{"formula": "a free-standing (100) film of 8 cation layers cut from tetragonal (P42/nmc) ZrO2", "case": "indexed on a 3.6 × 3.6 × 5.2 Å cell, bare", "xc": "HSE06 on r2SCAN+rVV10 geometries", "remark": "not checked against measurements; the film left that phase as it relaxed, and what it became depends on the search", "surface excess energy per unit area relative to the parent crystal, averaged over both sides [J m⁻²]": 1.164, "E_rel (reference: bulk monoclinic P21/c) [meV per cation]": 435.0, "vacuum-level difference ΔE_vac between the two sides (absolute value) [eV]": 0.00}
{"formula": "substrate-free HfO2 film with a thickness of 4 cation layers, cut parallel to the (001) plane of the polar Pca21 crystal", "case": "after in-plane cell relaxation, using pre-relaxation areas, no surface passivation, c as polar axis, P+ and P− faces as cut", "xc": "PBEsol on r2SCAN+rVV10 geometries", "remark": "not checked against measurements; the film left that phase as it relaxed, and what it became depends on the search", "surface excess energy per unit area relative to the parent crystal, averaged over both sides [J m⁻²]": 1.149, "E_rel (reference: bulk monoclinic P21/c) [meV per cation]": 529.7, "vacuum level offset ΔE_vac (positive polar face minus negative polar face) [eV]": 0.00}
{"formula": "a free-standing (101) film of 8 cation layers cut from polar orthorhombic (Pca21) Hf0.5Zr0.5O2", "case": "polar axis c, Hf and Zr in alternate planes, with 1 × (O replaced by 2 F) on each face per 37 Å² cell", "xc": "one-shot HSE06 on r2SCAN+rVV10 orbitals and geometries", "remark": "not checked against measurements; includes the effect of the field from its faces' net charge; it may have no barrier to the lower form; only metastable", "slab excess energy over the bulk crystal and isolated HF and H2O at 0 K, divided by the combined area of both faces [J m⁻²]": 0.425, "excess energy over the bulk monoclinic (P21/c) polymorph and free HF and H2O molecules at 0 K [meV per cation]": 188.2, "reaction energy relative to the bare film per O replaced by 2 F, consuming HF and releasing H2O (negative if favorable) [eV]": -3.165}